DFT results

| Crystal | Symmetry | Case | experiment | Method | Result |
|---|---|---|---|---|---|
| tetragonal Ir2Si | No. 139 | on the lattice of Pt2Si | - | HSEsol | calculated bandgap 0.0 eV |
| monoclinic InBPSb | No. 11 | - | - | PBEsol | electronic DOS in a window of about ±0.2 eV centered on the Fermi energy 0.338 states/eV per atom |
| Sn3Si4Ge2C3 | Cm | - | - | HSE03 | V/N 18 Å^3/atom |
| orthorhombic InAlAsSb | No. 17 | - | - | r2SCAN | lattice parameter along the a axis 6.124 Å; cell length b 6.133 Å; c 6.116 Å; density ρ 4.894 g cm⁻³; mean distance to the closest neighbouring atom 2.589 Å |
| triclinic Cu2GaAlSeS3 | No. 1 | - | - | PET-OMAD-S+D3(BJ) (machine-learned potential) | formation energy from the elements -0.7 eV/atom |
| antiperovskite Sr3SnO | No. 221 | +2.4% biaxial strain in the (001) plane | unstrained Sr3SnO (perovskite type, Pm-3m): density 4.78 g/cm³ | r2SCAN | density ρ 4.674 g cm⁻³; mean distance to the closest neighbouring atom 2.803 Å; smallest first-neighbour distance of tin 3.662 Å; longest Sn–X distance (X = first-shell neighbor) 3.727 Å; strain component in the direction normal to (001) -1.203 % |
| tetragonal AgAuZnSiSe4 | No. 82 | - | - | HISS+SOC | softest optical mode frequency at q = 0 (negative if unstable) 18.50 1/cm |
| trigonal RbScZnBr6 | No. 149 | - | - | r2SCAN | softest optical mode frequency at q = 0 (negative if unstable) 43.20 1/cm; direction-averaged optical dielectric constant 3.130; direction-averaged n(0) 1.769; optical anisotropy Δn (n_e − n_o) -0.184 |
| triclinic In2LuAlSe5S | No. 1 | - | - | r2SCAN+SOC | alloy formation enthalpy from the R3 parent compounds In2LuAlS6 and In2LuAlSe6 0.560 meV per atom |
| CuAu-ordered CuAlSe2 | No. 115 | - | - | PBEsol | C33 96.65 GPa; C44 37.75 GPa; VRH Poisson's ratio 0.330; polycrystalline longitudinal sound velocity 4.803 km s⁻¹; polycrystalline transverse sound velocity 2.420 km s⁻¹; Debye characteristic temperature from elastic data 291.4 K |
| Mg2AsP3 | C2 | - | - | PBEsol | reciprocal of the direction-averaged inverse hole effective mass 0.290 mₑ; polycrystalline shear modulus in the Voigt-Reuss-Hill approximation 19.67 GPa; Young's modulus (Voigt–Reuss–Hill average) 51.53 GPa; VRH Poisson's ratio 0.310; polycrystalline longitudinal sound velocity 5.087 km s⁻¹ |
| orthorhombic CoRhAs2 | No. 31 | - | - | r2SCAN+rVV10 | V/N 14 Å^3/atom |